m-HfO2(-111) fluorinated to 18.3 F per nm², reaction Hf(C2H5)2* + 2 F* → Hf vacancy + HfF2(C2H5)2(g) at a top Hf atom (originally bonded to already come out onto the surface, 6.3 Å from its site, and has 6 F), rebuilt surface geometry, in-plane cell area 1.31 nm² by rev-vdW-DF2//r2SCAN+rVV10 (remark: not checked against measurements; the surface has many rebuilt forms, and lower ones may exist; the surface is metastable, as it has a lower form) => desorption energy of the etch product 2.18 eV
MgCl2(10-14), reaction Mg(acac)2* → Mg vacancy + Mg(acac)2(g) at a top Mg atom (originally bonded to 5 Cl), in-plane supercell area: 1.56 nm2 by ωB97M-V//r2SCAN+rVV10 (remark: not checked against measurements) => desorption energy of the etch product 2.76 eV
β-ZrF4(100), reaction Zr(hfac)3* + F* → Zr vacancy + ZrF(hfac)3(g) at a top Zr atom (originally bonded to 6 F), 1.54 nm² cell by ωB97M-V//r2SCAN+rVV10 (remark: not checked against measurements; a state may be metastable; crowded by its periodic images) => desorption energy of the etch product 3.32 eV
ScF3(100) surface at a six-coordinate site, reaction ScI2* + F* → Sc vacancy + ScFI2(g) at a top Sc atom (originally bonded to 6 F), in-plane supercell area: 1.62 nm2 by rev-vdW-DF2//r2SCAN+rVV10 (remark: not checked against measurements; includes a rearrangement of the surface; the vacancy's form may be peculiar to r2SCAN+rVV10) => desorption energy of the etch product 4.42 eV
fluorinated wurtzite ZnO(10-10), with 11.9 F per nm², reaction Zn(CO)* + 2 F* → Zn vacancy + ZnF2(CO)(g) at a top Zn atom (originally bonded to 4 F and 1 O), 1.34 nm² cell by ωB97M-V//r2SCAN+rVV10 (remark: not checked against measurements; the surface is metastable, as it has a lower form) => desorption energy of the etch product 2.71 eV
bare (111) facet of bixbyite-structured Sc2O3, reaction Sc(acac)3* + 3 H* (on O) → Sc vacancy holding 3 H + Sc(acac)3(g) at a top Sc atom (originally bonded to 5 O), in-plane supercell area: 1.67 nm2 by HSE06-D3(BJ)//r2SCAN+rVV10 (remark: not checked against measurements; a state may be metastable; the last uptake includes an O atom's return to its site) => desorption energy of the etch product 3.77 eV
LaF3(0001), reaction La(OiPr)2* + F* → La vacancy + LaF(OiPr)2(g) at a top La atom (originally bonded to 9 F), in-plane supercell area: 1.33 nm2 by RPBE//r2SCAN+rVV10 (remark: not checked against measurements) => desorption energy of the etch product 2.30 eV
α-AlF3(01-12) with one added AlF3 unit, reaction Al(HCOO)* + 2 F* → AlF2(HCOO)(g) at the added Al atom (originally bonded to 5 F), 1.92 nm² cell by HSE06-D3(BJ)//r2SCAN+rVV10 (remark: not checked against measurements; a state may be metastable) => desorption energy of the etch product 3.09 eV
InF3(01-12), reaction In(HCOO)3* → In vacancy + In(HCOO)3(g) at a top In atom (originally bonded to 6 F), in-plane supercell area: 1.17 nm2 by HSE06-D3(BJ)//r2SCAN+rVV10 (remark: not checked against measurements; a state may be metastable) => desorption energy of the etch product 4.11 eV
amorphous-phase GaF3, reaction Ga(hfac)2* + F* → Ga vacancy + GaF(hfac)2(g) at a top Ga atom (originally bonded to 5 F), in-plane supercell area: 1.39 nm2 by r2SCAN+rVV10 (remark: not checked against measurements; crowded by its periodic images; one site of one small amorphous model) => desorption energy of the etch product 2.83 eV
m-HfO2(-111) fluorinated to 18.3 F per nm², reaction Hf(OCH3)* + 3 F* → Hf vacancy + HfF3(OCH3)(g) at a top Hf atom (originally bonded to already come out onto the surface, 6.3 Å from its site, and has 6 F), rebuilt surface geometry, in-plane cell area 1.31 nm² by RPBE//r2SCAN+rVV10 (remark: not checked against measurements; includes a rearrangement of the surface; the surface has many rebuilt forms, and lower ones may exist; the surface is metastable, as it has a lower form) => desorption energy of the etch product 0.02 eV
bare (111) facet of bixbyite-structured In2O3, reaction In(HCOO)3* + 3 H* (on O) → In vacancy holding 3 H + In(HCOO)3(g) at a top In atom (originally bonded to 5 O), in-plane supercell area: 1.78 nm2 by RPBE//r2SCAN+rVV10 (remark: not checked against measurements; a state may be metastable; the last uptake includes an O atom's return to its site) => desorption energy of the etch product 1.03 eV
am-Al2O3 with 7.2 F per nm² of surface, reaction AlCl2* + F* → Al vacancy + AlFCl2(g) at a top Al atom (originally bonded to 2 O and 2 F), in-plane supercell area: 1.11 nm2 by r2SCAN+rVV10 (remark: not checked against measurements; a state may be metastable; one patch of a glass that a learned potential made; the surface is metastable, as it has a lower form) => desorption energy of the etch product 3.12 eV
NiCl2(10-14) slab with one more NiCl2 unit, reaction Ni(PEt3)* + 2 Cl* → NiCl2(PEt3)(g) at the added Ni atom (originally bonded to 4 Cl), in-plane supercell area: 1.44 nm2 by HSE06-D3(BJ)//r2SCAN+rVV10 (remark: not checked against measurements; a structure isn't fully relaxed; another spin state is close in energy) => desorption energy of the etch product 2.42 eV
HfF4(100), reaction Hf(PEt3)* + 4 F* → Hf vacancy + HfF4(PEt3)(g) at a top Hf atom (originally bonded to 6 F), in-plane supercell area: 1.52 nm2 by r2SCAN+rVV10 (remark: not checked against measurements) => desorption energy of the etch product 4.63 eV
CoCl2(10-14), reaction CoI2* → Co vacancy + CoI2(g) at a top Co atom (originally bonded to 5 Cl), 1.49 nm² cell by RPBE//r2SCAN+rVV10 (remark: not checked against measurements) => desorption energy of the etch product 0.58 eV
β-ZrF4 (-111) facet, reaction Zr(acac)* + 3 F* → Zr vacancy + ZrF3(acac)(g) at a top Zr atom (originally bonded to 6 F), in-plane supercell area: 1.80 nm2 by rev-vdW-DF2//r2SCAN+rVV10 (remark: not checked against measurements) => desorption energy of the etch product 2.16 eV
CuCl2(001), reaction Cu(THF)2* + 2 Cl* → Cu vacancy + CuCl2(THF)2(g) at a top Cu atom (originally bonded to 4 Cl), 1.67 nm² cell by r2SCAN+rVV10 (remark: not checked against measurements; a lower magnetic state may exist; a state may be metastable) => desorption energy of the etch product 2.38 eV
SnF4(001), reaction Sn(hfac)3* + F* → Sn vacancy + SnF(hfac)3(g) at a top Sn atom (originally bonded to 6 F), in-plane supercell area: 1.65 nm2 by r2SCAN+rVV10 (remark: not checked against measurements; a state may be metastable; crowded by its periodic images) => desorption energy of the etch product 2.61 eV
MgF2(110), reaction MgBr* + F* → Mg vacancy + MgFBr(g) at a top Mg atom (originally bonded to 5 F), in-plane supercell area: 1.58 nm2 by HSE06-D3(BJ)//r2SCAN+rVV10 (remark: not checked against measurements; a state may be metastable) => desorption energy of the etch product 4.80 eV
fluorinated β-Ga2O3(010), with 11.6 F per nm², reaction GaCl2* + F* → Ga vacancy + GaFCl2(g) at a top Ga atom (originally bonded to 3 F and 2 O), 1.37 nm² cell by HSE06-D3(BJ)//r2SCAN+rVV10 (remark: not checked against measurements; a state may be metastable; the surface is metastable, as it has a lower form) => desorption energy of the etch product 4.13 eV
Cu(111) with an adatom, reaction CuCl2(py)* → CuCl2(py)(g) (py = pyridine) at the added Cu atom (originally bonded to 3 Cu), 1.37 nm² cell by rev-vdW-DF2//r2SCAN+rVV10 (remark: not checked against measurements; a state may be metastable) => desorption energy of the etch product 2.85 eV
MgO (100) surface, no adsorbates, reaction MgCl2(NH3)* + 2 H* (on O) → Mg vacancy holding 2 H + MgCl2(NH3)(g) at a top Mg atom (originally bonded to 5 O), in-plane supercell area: 1.41 nm2 by r2SCAN+rVV10 (remark: not checked against measurements; a state may be metastable) => desorption energy of the etch product 2.98 eV
NiF2(110), reaction NiCl* + F* → Ni vacancy + NiFCl(g) at a top Ni atom (originally bonded to 5 F), in-plane supercell area: 1.20 nm2 by RPBE//r2SCAN+rVV10 (remark: not checked against measurements; a state may be metastable) => desorption energy of the etch product 1.98 eV